{"compound": "Al2NiCsSi", "space_group": "P4/nmm", "method": "r2SCAN+rVV10", "E_form [eV/atom]": -0.28}
{"compound": "CeNi3", "space_group": "Pm-3m", "method": "r2SCAN+rVV10", "E_form [eV/atom]": -0.19}
{"compound": "Y2LiAsO6", "space_group": "P2_1/c", "method": "r²SCAN", "E_form [eV/atom]": -2.87}
{"compound": "MnLa3Si5", "space_group": "P-62c", "method": "r²SCAN", "E_form [eV/atom]": -0.70}
{"compound": "TaWSi3P", "space_group": "Amm2", "method": "r²SCAN", "E_form [eV/atom]": -0.33}
{"compound": "Cs12Ag5CuGeTa5Te5S19", "space_group": "P1", "method": "r2SCAN+rVV10", "E_form [eV/atom]": -1.10}
{"compound": "AuPdTi6", "space_group": "P4/mmm", "method": "r²SCAN", "E_form [eV/atom]": -0.27}
{"compound": "Ge2MoO7", "space_group": "Cm", "method": "r²SCAN", "E_form [eV/atom]": -1.83}